wurtzite zinc monoxide, N interstitial (N_{i}), charge +2, spin 1/2, about Cs symmetry, nucleus: Zn with 3 O at 1.89 to 1.96 Å and 1 N at 1.97 Å, 1.97 Å from the atom with the most spin | PBEsol on HSE06 geometries (remark: this charge is never the stable one; the isotropic part lacks core polarization) | a_iso(⁶⁷Zn): -11.3 MHz | b(⁶⁷Zn) (hyperfine convention A∥ = a + 2b): 0.76 MHz
indium gallium zinc oxide (InGaZnO4) in P2/m, #10, Al dopant on a Zn site complexed with the Zn vacancy (AlZn–VZn), Ga and Zn ordered in rows, charge 0, spin 1/2, about C1 symmetry, nucleus: Zn with 4 O at 1.97 to 2.00 Å, 2.0 Å from the atom with the most spin | PBEsol on HSE06 geometries (remark: this charge is never the stable one; the isotropic part lacks core polarization) | a_iso(⁶⁷Zn): -13.9 MHz | b(⁶⁷Zn) (hyperfine convention A∥ = a + 2b): -1.50 MHz